Simulation summary

Task: estimate the r2SCAN+rVV10 result for indium bismuthide (No. 129).
Answer: reflectance at 450 nm 61 %, reflectance at 550 nm 73 %, reflectance at 633 nm 75 % and reflectance at 650 nm 74 %

Task: estimate the DFT-r2SCAN result for MgZr3Zn2 (No. 123).
Answer: reflectance at 450 nm 60 %, reflectance at 550 nm 60 %, reflectance at 633 nm 58 % and reflectance at 650 nm 57 %

Task: estimate the DFT-r2SCAN result for Hf2Fe3Si (No. 194).
Answer: reflectance at 450 nm 55 %, reflectance at 550 nm 56 %, reflectance at 633 nm 58 % and reflectance at 650 nm 58 %

Task: estimate the DFT-r2SCAN result for Mg8NiIr2 (No. 12).
Answer: reflectance at 450 nm 54 %, reflectance at 550 nm 59 %, reflectance at 633 nm 64 % and reflectance at 650 nm 64 %

Q: What does r2SCAN+rVV10 give for Bi2Cu2InO4Te2 (No. 139)?
A: The reflectance at 450 nm is 31 %, the reflectance at 550 nm is 25 %, the reflectance at 633 nm is 22 % and the reflectance at 650 nm is 22 %.

Q: What does DFT-r2SCAN give for SrMg10Ag2 (Fmmm)?
A: The reflectance at 450 nm is 79 %, the reflectance at 550 nm is 79 %, the reflectance at 633 nm is 79 % and the reflectance at 650 nm is 79 %.

Task: estimate the DFT-r2SCAN result for W2Mo9 (C2/m).
Answer: reflectance at 450 nm 60 %, reflectance at 550 nm 58 %, reflectance at 633 nm 59 % and reflectance at 650 nm 58 %

Q: What does DFT-r2SCAN give for CaLa2Pd9 (No. 166)?
A: The reflectance at 450 nm is 49 %, the reflectance at 550 nm is 52 %, the reflectance at 633 nm is 59 % and the reflectance at 650 nm is 59 %.